Calculated properties

In experiments on undoped InGaO3 (β-Ga2O3 type, C2/m), the band gap is 3.3 eV (approximate). evGW0@r²SCAN predicts that a Sc substitutional on Ga (ScGa) in hexagonal InGaO3 [P63/mmc] (substitution level 1/6) has a calculated largest eigenvalue gap in the neighborhood of the Fermi level of 3.737 eV and a calculated HOMO-LUMO energy gap ΔE_HL of 3.737 eV.